Calculated properties

- single nitrogen vacancy near the interface of fully strained Al0.5Ga0.5N on (0001)-oriented GaN, 4.1 Å into Al0.5Ga0.5N off interface 2, where GaN presents its N face (000-1) to Al0.5Ga0.5N, 2×Al + 2×Ga coordination: r2SCAN meta-GGA (remark: one site in one model; one charge is only metastable; the same calculation in HSE06 missed its lab check) transition level above valence band of GaN (+3/+2) -0.20 eV, transition level above valence band of GaN (+3/+1) -0.20 eV, transition level above valence band of GaN (+2/+1) -0.20 eV, transition level above valence band of GaN (+1/0) 2.45 eV, transition level above valence band of GaN (0/-1) 2.83 eV
- near-interface N vacancy in HfO2/GaN(0001), GaN side of interface 2, the N-face (000-1) of GaN facing HfO2, 0.9 Å in, 3 Ga and 1 Hf neighbours: r2SCAN meta-GGA (remark: one site in one model; one charge is only metastable; the same calculation in HSE06 missed its lab check) transition level above valence band of GaN (-1/-2) 3.10 eV, transition level above valence band of GaN (-1/-3) 2.95 eV, transition level above valence band of GaN (-2/-3) 2.80 eV
- V_O–H pair near the Al2O3/GaN(0001) heterointerface, depth 1.1 Å in a-Al2O3 from interface 2 with the N face (000-1) of GaN: HISS (remark: one site in one model; the passivant doesn't stay bonded at the defect; the defect moves or rebonds away from this site; includes a wider rearrangement of the stack; its depth differs with its charge; the same calculation in HSE06 missed its lab check) transition level above valence band of GaN (+3/+1) 2.56 eV
- near-interface N vacancy in Al2SiO5/GaN(0001), GaN (0001) Ga-face against Al2SiO5, interface 1, 1.5 Å into GaN, site bonded to 4 Ga: r2SCAN meta-GGA (remark: one site in one model; a metastable level in HSE06; the defect moves or rebonds away from this site; includes a wider rearrangement of the stack; not converged with the cell's size; the same calculation in HSE06 missed its lab check) transition level above valence band of GaN (+3/+2) 2.05 eV, transition level above valence band of GaN (+2/+1) 1.55 eV
- Ga-site vacancy close to the SiO2/GaN(1-100) interface, 0.6 Å deep in GaN from interface 2, site coordinated by 3 N and 1 O: TASK (remark: one site in one model; includes a wider rearrangement of the stack; the carrier is trapped on other atoms nearby; not converged with the cell's size; the same calculation in HSE06 missed its lab check) transition level above valence band of GaN (+3/+1) 0.37 eV, transition level above valence band of GaN (+1/0) 2.58 eV
- Ga_Si substitutional defect near the Si3N4/GaN interface, polar-face model, 5.0 Å into the amorphous Si3N4 from interface 2, the N face, (000-1), of GaN against Si3N4, at a site bonded to 4 N: HISS (remark: one site in one model; involves a charge at which the stack's own anions bond to each other; the same calculation in HSE06 missed its lab check) transition level above valence band of GaN (+1/0) 2.22 eV
- Si on Ga's site with added H near the interface of pseudomorphic Al0.25Ga0.75N on GaN(0001), 4.2 Å into the Al0.25Ga0.75N from interface 1, the Ga face, (0001), of GaN against Al0.25Ga0.75N: TASK (remark: one site in one model; a metastable level in HSE06; the passivant doesn't stay bonded at the defect; the same calculation in HSE06 missed its lab check) transition level above valence band of GaN (+1/0) 0.79 eV